DFT results

Task: estimate the rev-vdW-DF2 result for H_Ir in IrAl(110) (Al/Ir-terminated, site depth 2.3 Å) (H sits at the side of the vacancy, whose formation is included) (remark: this method missed its lab check on pure metals).
Answer: substitution energy (H taken from gaseous ½ H2, Ir returned to solid Ir) 1.58 eV and segregation energy (from the like site 4.4 Å deep, negative if this site is favored) -0.30 eV

Task: estimate the r2SCAN molecular dynamics result for one impact of a neutral 8 eV He atom on bare W(100) slab (incidence along the surface normal, impact parameters of 1.18 Å and 1.79 Å with respect to two first-layer W atoms, surface temperature 0 K, depth counted downward from the top host atom) (remark: one trajectory, not a mean).
Answer: distance from the projectile to its nearest atom (at 0.7 fs) 3.48 Å, distance from the projectile to its nearest atom (at 4 fs) 2.88 Å, distance from the projectile to its nearest atom (at 7.4 fs) 2.30 Å, distance from the projectile to its nearest atom (at 10.8 fs) 1.77 Å, distance from the projectile to its nearest atom (at 14.9 fs) 1.42 Å and distance from the projectile to its nearest atom (at 20.1 fs) 1.58 Å

Q: What does LAK with a full core hole on r2SCAN geometries give for an O atom (neighbours Ga at 1.90 Å (which has 5 O), Zn at 1.98 Å (4 O), Zn at 2.05 Å (4 O), In at 2.19 Å (5 O)) in InGaZnO₄ quenched into the amorphous state at 270 K ps⁻¹ (quenched structure 1, no defects, broadening of 1 eV, energy axis shifted so the ZnO peak matches experiment) (remark: such values missed their lab check; a learned potential made the glass)?
A: The onset of the O K-edge absorption (where the cross-section reaches 0.25 Mb) is 532.16 eV, the centroid of the O K-edge absorption (over 528 to 548 eV) is 538.56 eV, the peak energy of the O K-edge absorption (1st of 3 peaks) is 534.5 eV, the peak energy of the O K-edge absorption (2nd of 3 peaks) is 536.5 eV and the peak energy of the O K-edge absorption (3rd of 3 peaks) is 539.4 eV.

Q: What does HSE06 hybrid DFT give for Pd on Pt's site beside a vacancy of Se in free-standing monolayer 1T-PtSe2 (remark: a hybrid suits the metal reservoir poorly; a lower bound, as the guest's own compounds aren't counted; not checked against measurements)?
A: The formation energy when neutral (Pt-rich, with Pd from fcc Pd) is 1.61 eV and the formation energy when neutral (Se-rich, with Pd from fcc Pd) is 0.84 eV.

Task: estimate the ωB97X-D3(BJ) result for the transition state for the insertion reaction SiCl(CH₃)₃ + SiH₂ → CH₃Si(CH₃)₂SiH₂Cl in the gas phase (singlet PES).
Answer: magnitude of the imaginary frequency 248 cm-1 and total Hirshfeld charge on the first reactant's atoms 0.09 e

Q: What does PBEsol on HSE06 geometries give for In on Si's site next to interstitial O in diamond cubic Si (Fd-3m) (charge 0, spin 1/2, about Cs symmetry, nucleus: Si with 4 Si at 2.35 to 2.36 Å, 5.82 Å from the atom with the most spin)?
A: The net spin on the atom (in its Voronoi cell) is 0.040 electrons.

Q: What does a collision-limit estimate on ωB97M-V//PBE0-D3(BJ) give for the gas-phase reaction AsI → As + I (remark: not checked against measurements)?
A: The log10 of an upper bound on the high-pressure rate constant in s⁻¹ (200 °C) is -6.6, the log10 of an upper bound on the high-pressure rate constant in s⁻¹ (300 °C) is -2.9 and the log10 of an upper bound on the high-pressure rate constant in s⁻¹ (400 °C) is -0.4.

Task: estimate the transition-state theory on r2SCAN+rVV10 result for the reaction O-H* + Ru(C6H6)(chd) → O-Ru(chd)(C6H6·H)* (Ru(C6H6)(chd) = (benzene)(1,3-cyclohexadiene)ruthenium) on amorphous HfO₂ film surface with an areal OH density of 6.7/nm² (cell footprint 1.19 nm², gas pressure set to 10 Pa) (remark: this method missed its lab check on sticking probabilities; a lower path may exist; one patch of a glass that a learned potential made; with estimated vibrations).
Answer: log10 of the prefactor of the reaction from the adsorbed state in s⁻¹ (250 °C) 11.5 and log10 of the rate constant of the reaction from the adsorbed state in s⁻¹ (250 °C) -6.4